First-principles data

crystal  method  remark  bond dissociation energy (BDE) at 0 K [eV]
reaction TeOCl2(g) → TeCl2(g) + O(g)  CCSD(T)//ωB97X-D3(BJ)  not checked against measurements  3.77